DFT results

1. rhombohedral NaCo3CrS5 (space group R3m): r2SCAN calculated VBM–CBM gap 0.47 eV
2. tetragonal PbSn5O6 (space group P4mm): HSE06 calculated VBM–CBM gap 0.98 eV
3. trigonal YCuSe2 (space group P3m1): HSE06 calculated VBM–CBM gap 1.96 eV
4. FrBaCl3 (space group I4/mcm), start: PBE: GW (G0W0 from PBE) calculated VBM–CBM gap 7.42 eV
5. MnVF6 (space group P21/c): r2SCAN calculated VBM–CBM gap 0.44 eV
6. NaNiIO6 (space group P312): r2SCAN calculated VBM–CBM gap 1.75 eV
7. K2PdF4 (space group C2/m): r2SCANh calculated VBM–CBM gap 3.72 eV
8. Cs2PdCl6 (space group Fm-3m): HSEsol calculated VBM–CBM gap 2.71 eV
9. cubic Na6VBr8 (space group Fm-3m): r2SCAN+U+rVV10 calculated VBM–CBM gap 3.16 eV
10. cubic LiMn2Al (space group F-43m): r2SCAN calculated VBM–CBM gap 0.00 eV
11. tetragonal BaSr4O5 (space group I4/mmm): HSE06 calculated VBM–CBM gap 3.61 eV
12. monoclinic Na2UTe2O10 (space group C2/m): HSE06 calculated VBM–CBM gap 3.94 eV